Formula & Symmetry & Theory & Magnetic moment per atom [μB/atom] \\
\hline
MoOBr2 & Immm & r²SCAN+U+rVV10 & 0.00 \\
CuMnScSi$_{2}$ & I-4m2, no. 119 & DFT (r2SCAN) & 0.66 \\
Ba$_{2}$Mg & Pnma, no. 62 & DFT (r2SCAN) & 0.00 \\
Gd3Ru4Ge13 & Pm-3n & DFT (r2SCAN) & 0.35 \\